First-principles data

| crystal | system | theory | remark | result |
|---|---|---|---|---|
| amorphous SiCN:H dielectric whose H atomic fraction is 21% (represented by Si46N32C26H28) | reaction Si-H + NH3 → Si-NH2 + H2 of one molecule with one Si-H bond, arithmetic mean across 3 typical bonds | rev-vdW-DF2 on r2SCAN+rVV10 geometries | the same calculation in r2SCAN+rVV10 missed its lab check on reaction energies; the glass is a bond-switching model; this glass's gap and easiest reactions may be those of defects | reaction energy (relative to the gas-phase molecule and pristine glass, by-product in the gas phase, negative if exothermic) 0.04 eV |
| amorphous In-Ga oxide (In:Ga = 1:1) | O atom (neighbours Ga at 1.97 Å (which has 5 O), In at 2.10 Å (5 O), In at 2.29 Å (5 O), In at 2.33 Å (5 O)), defect-free, quenched sample 1, rearranged to a lower form, 1 eV broadening, energy scale calibrated to ZnO's measured peak | LAK with a full core hole on r2SCAN geometries | not checked against measurements; a learned potential made the glass | absolute height of the 1st of 4 peaks in the oxygen K-edge absorption spectrum 0.82 Mb; O K-edge XAS peak cross-section (peak 2 of 4) 0.88 Mb; σ_peak (O K-edge XAS, peak 3 of 4) 0.71 Mb; O K-edge XAS intensity at the top of peak 4 of 4 (as a cross section) 0.73 Mb |